According to HSE06, monoclinic BeZnSe₂ (space group Cm) (+0.8% uniaxial strain along [010]) has a d_max from Be to its first coordination shell of 2.288 Å and a mean lateral strain ε_lat of -0.192 %.